{"formula": "adsorbed CH3OH on Al/Sc-terminated Al3Sc(111)", "xc": "detailed balance with unit sticking on optB88-vdW//rev-vdW-DF2", "remark": "the same calculation in rev-vdW-DF2 missed its lab check on binding energies", "log10 of the desorption rate constant in s⁻¹ at 200 °C": 6.4, "log10 of the desorption rate constant in s⁻¹ at 300 °C": 8.0, "log10 of the desorption rate constant in s⁻¹ at 400 °C": 9.0}
{"formula": "amorphous InGaZnO4 (cooled at 270 K/ps)", "case": "O atom (neighbours Ga at 1.84 Å (which has 5 O), Zn at 1.92 Å (4 O), In at 2.10 Å (5 O)), defect-free, quenched sample 3, 1 eV broadening, energy scale calibrated to ZnO's measured peak", "xc": "LAK with a full core hole on r2SCAN geometries", "remark": "such values missed their lab check; a learned potential made the glass", "O K-edge absorption onset at a cross section of 0.25 Mb [eV]": 531.45, "O K-edge absorption centroid position in the 528–548 eV window [eV]": 538.60, "E_peak (O K-edge XAS, peak 1 of 3) [eV]": 535.5, "position of the 2nd of 3 oxygen K-edge absorption peaks [eV]": 540.2, "O K-edge XANES peak position (peak 3 of 3) [eV]": 545.3}
{"formula": "amorphous In-Ga-Zn oxide (In:Ga:Zn = 1:4:1)", "case": "In atom (with a share of the trapped electrons; neighbours O at 2.10, 2.13 and 2.59 Å; nearest metal In at 2.88 Å; 2.77 Å from the defect) at interstitial H (charge -1; as a hydroxyl; nearest metals Ga at 2.6 Å, In at 2.7 Å, In at 2.8 Å, In at 2.9 Å and Zn at 2.9 Å)", "xc": "LAK on r2SCAN geometries", "remark": "such values missed their lab check, which had only other elements; a learned potential made the glass; metals trap two of the electrons, and in HSE06 such forms are almost never as stable as charge +1; includes a lasting rearrangement of the glass", "¹¹⁵In nuclear quadrupole coupling constant (C_Q) [MHz]": -505, "EFG asymmetry parameter η": 0.86}
{"formula": "atomic F adsorbed on hydroxylated tetragonal SrTiO3(001), SrO-ended, with 3.3 OH that bridge two Sr and 3.3 lattice OH per nm²", "case": "coverage 0.83 per nm²", "xc": "RPBE-D3//r2SCAN+rVV10", "remark": "not checked against measurements; the real surface's reconstruction is left out; the surface is metastable, as it has a lower form; a bond of the surface opens", "binding energy to the surface (negative if bound) [eV]": -2.92, "energy of adsorption from half an isolated F2 molecule [eV]": -1.94}